{"formula": "indium gallium oxide (amorphous, 3 In per 1 Ga)", "case": "In atom (neighbours O at 2.07, 2.12, 2.17, 2.28, 2.29 and 2.39 Å; nearest metal In at 3.20 Å), pristine, quenched model 8", "xc": "LAK ΔSCF on r2SCAN geometries", "remark": "not checked against measurements; a learned potential made the glass", "indium 3d core-level binding energy minus its mean value in the film without defects [eV]": -0.19}
{"formula": "a-In–Ga–Zn–O with cation ratio In:Ga:Zn = 1:4:1", "case": "O atom (bonded to 1 In, 1 Ga and 2 Zn; 2.96 Å from the defect) at an O vacancy holding two H (charge 0; as two H on metals; the missing O was bonded to 3 Ga; nearest metals Ga at 2.1 Å, Ga at 2.3 Å, Ga at 2.9 Å, Zn at 3.0 Å and Ga at 3.2 Å)", "xc": "DFT (r2SCAN)", "remark": "such values missed their lab check; a learned potential made the glass; includes a lasting rearrangement of the glass; the sign means little, as η is near 1", "nuclear quadrupole coupling constant C_Q of ¹⁷O [MHz]": 2.64, "quadrupolar asymmetry parameter ηQ": 0.94}
{"formula": "Rh(CH2CHCH2)(CO)2(ads) → Rh(CO)2(ads) + CH2CHCH2(ads) on Rh(100)", "xc": "optB88-vdW//rev-vdW-DF2", "remark": "the same calculation in rev-vdW-DF2 missed its lab check; it probably has a faster way to split", "ETS − EIS, with the adsorbed reactant as initial state [eV]": 0.16, "ETS relative to the gas-phase reactant [eV]": -3.43}
{"formula": "a 5-atom Re cluster on bare GaAs(110)", "case": "lowest form found, unreacted with the surface", "xc": "r2SCAN+rVV10", "remark": "this method missed its lab check; may include a change of the surface itself; an atom lies within the surface; rests on an intact structure that is metastable against reacting with the surface", "adatom detachment energy (one atom, final state an isolated adatom) [eV]": 1.63}
{"formula": "rs-ZnO with 16.7 cation% Li and 16.7 cation% Sc", "case": "stress-free, Zn32Li8Sc8O48 SQS supercell, one configuration", "xc": "r2SCAN+rVV10", "average effective coordination number of O": 5.9, "mean bond length of oxygen atoms [Å]": 2.129}
{"formula": "Si(OEt)4 adsorbed on GaN(0001), with OH on three in four of the top Ga atoms and H2O on the rest", "case": "coverage 0.95 per nm², intact", "xc": "r2SCAN+rVV10", "remark": "the slab has an unscreened polarization field; the surface is metastable, as it has a lower form", "adsorbate net charge from Bader analysis [e]": 0.05, "change in vacuum level on adsorption [eV]": -0.42}
{"formula": "monoclinic HfO2", "case": "defect pair of Sc incorporated on the Hf sublattice and Zr incorporated on the Hf sublattice, charge -1, atom: Zr with 7 O at 2.02 to 2.28 Å, part of the defect", "xc": "r2SCAN ΔSCF", "remark": "such values missed their lab check, which had only other elements", "ΔEB(Zr 3d) relative to Zr_Hf (q = 0) [eV]": -0.26, "Zr 3d initial-state CLS vs. Zr_Hf (q = 0) [eV]": -0.26, "final-state relaxation contribution to the Zr 3d BE shift (reference: Zr on the Hf sublattice at charge 0) [eV]": 0.00}
{"formula": "3C-GaP", "case": "defect pair of Zn incorporated on the Ga sublattice and an interstitial H atom, charge -1, spin 1/2, about Cs symmetry, nucleus: Zn with 4 P at 2.33 to 2.42 Å and 1 H at 2.44 Å, part of the defect, 3.89 Å from the atom with the most spin", "xc": "PBEsol on HSE06 geometries", "remark": "this charge is never the stable one; the isotropic part lacks core polarization", "isotropic hyperfine coupling constant of ⁶⁷Zn [MHz]": 33.2, "axial component (A∥ − A_iso)/2 of the ⁶⁷Zn hyperfine tensor [MHz]": 1.92}
{"formula": "formation of CH3CH(CH2)OH* and H* from CH3CH(CH3)OH* on the Mo(110) slab with Cp preadsorbed at a surface density of 2.3 nm⁻²", "case": "1.75 nm² surface supercell", "xc": "r2SCAN+rVV10//rev-vdW-DF2", "remark": "the same calculation in rev-vdW-DF2 missed its lab check on clean surfaces' barriers; the clean surface's cell may differ in width", "transition-state energy relative to that on the clean surface, both referenced to the gas phase [eV]": 0.31}
{"formula": "low-density amorphous InGaZnO4 (4.75 g/cm³)", "case": "O atom (neighbours Zn at 1.91 Å (which has 3 O), In at 2.10 Å (5 O), In at 2.10 Å (4 O); 2.87 Å from the defect) at an O vacancy (charge 0; the missing O was bonded to 2 In, 1 Ga and 1 Zn; nearest metals Zn at 1.8 Å, Ga at 1.9 Å, In at 2.6 Å, In at 2.6 Å and Ga at 3.3 Å)", "xc": "LAK with a full core hole on r2SCAN geometries", "remark": "such values missed their lab check; a learned potential made the glass", "shift in the O K-edge absorption threshold with respect to the same atom without the defect [eV]": -0.08, "O K-edge XAS centroid shift vs. the same atom in the defect-free structure [eV]": 0.12}
{"formula": "H_i defect in amorphous In-Ga oxide, cation ratio In:Ga = 2:1", "case": "mean across samples, EF at CBM, reservoir ½H2", "xc": "hybrid DFT (HSE06)", "remark": "a learned potential made the glass; the activation energy is too high, to judge by measurements", "ΔEf(min) + ΔEm(long-range) for charge state +1 [eV]": 0.05}
{"formula": "a-In–Ga–Zn–O with cation ratio In:Ga:Zn = 2:1:1", "case": "Ga atom (with a share of the trapped electrons; neighbours O at 1.85, 1.89 and 2.00 Å; nearest metal Ga at 2.56 Å; 1.57 Å from the defect) at an O vacancy (charge 0; the missing O was bonded to 1 In, 2 Ga and 1 Zn; nearest metals Ga at 1.6 Å, Ga at 1.6 Å, In at 2.2 Å, Zn at 2.4 Å and In at 3.7 Å)", "xc": "r2SCAN ΔSCF", "remark": "not checked against measurements; a learned potential made the glass", "gallium 2p core-level binding energy minus its mean value in the film without defects [eV]": 0.03}
{"formula": "low-cristobalite SiO2(101) carrying 4.9 single (Q³) SiOH groups per 100 Å²", "case": "reaction O-H* + GaCl3 → O-GaCl2* + HCl (first ligand exchange), 1.63 nm² surface cell", "xc": "HSE06-D3(BJ)//r2SCAN+rVV10 with a ωB97M-V cluster correction", "remark": "not checked against measurements", "pre-reaction adsorption energy (negative = energetically favorable) [eV]": -1.34, "E_rxn (non-interacting reactants to non-interacting products) [eV]": -0.61, "energy of the adsorbed products relative to the separated reactants, prior to desorption [eV]": -0.95, "energy required to desorb the gaseous product [eV]": 0.34}
{"formula": "Ir", "sg": "Fm-3m, cubic", "case": "[001]-oriented step edge on the (110) face, no reconstruction, monolayer-high, from the (430) vicinal surface with 9.5 Å wide terraces", "xc": "r2SCAN+rVV10 on rescaled PBEsol geometries", "remark": "rough, as it depends on the slab's thickness; such dipoles came out smaller than the few measured ones", "step-edge dipole p_step per unit cell along the step (positive if the work function drops) [D]": 0.010}
{"formula": "Ge(100)-(2×1) with the dangling bond of each dimer atom saturated by H", "case": "band of the rock of CH3 bonded to N (mixed with the antisymmetric deformation of CH3 bonded to N; the highest in wavenumber of 3 such; 3 modes per cell) at the reacting site after the step Ge-H* + Hf(NMe2)4 → Ge-Hf(NMe2)3* + HNMe2, 1.3 nm² supercell", "xc": "rev-vdW-DF2", "remark": "not checked against measurements; the product may have lower forms", "per-cell infrared absorption intensity for light polarized normal to the surface [km/mol]": 13}
{"formula": "c-Si", "case": "defect pair of substitutional Al and substitutional S, total magnetic moment 0 μB for q = +1 and 1 μB for q = 0", "xc": "DFT (r2SCAN)", "remark": "such energies were too low in their lab check", "photon energy of vertical emission on electron capture at charge +1, if radiative [eV]": 0.15, "vertical absorption energy for exciting an electron from the defect at charge 0 to the conduction band [eV]": 0.36, "vertical emission energy for radiative hole capture at charge state 0 [eV]": 0.41, "vertical valence-band-to-defect transition energy, initial charge +1 [eV]": 0.62}